Within DFT (r2SCAN), Cd-doped InAs (F-43m, 5.6×10²⁰ cm⁻³, 3.12% of In sites substituted) (ordered neutral dopants, undoped-host lattice (r2SCAN+rVV10), site sym. -43m) (remark: not checked against measurements) is found to have a mean nearest-neighbor distance of Cd of 2.622 Å, a displacement of Cd from the lattice site of 0.00 Å and a mean nearest-neighbor distance of the replaced atom in the undoped host of 2.634 Å.
Within DFT (r2SCAN), P6_3mc GaN with a substitutional Cd_Ga concentration of 6.1×10²⁰ cm⁻³ (1.39% of Ga sites) (neutral impurities periodically arranged on sites of 3m symmetry, cell dimensions from r2SCAN for the undoped crystal) (remark: not checked against measurements) is found to have a mean nearest-neighbor distance of Cd of 2.167 Å, a shortest nearest-neighbor distance of Cd of 2.162 Å, a longest nearest-neighbor distance of Cd of 2.168 Å, a displacement of Cd from the lattice site of 0.01 Å, a magnetic moment per dopant of 0.57 μB and a mean nearest-neighbor distance of the replaced atom in the undoped host of 1.948 Å.